Simulation summary

Task: estimate the HSE06+D3(BJ) result for triclinic VZrHfTe4Se2 in P1 (remark: doubtful: it includes the strain energy of another functional's geometry).
Answer: ΔEf -1.0 eV/atom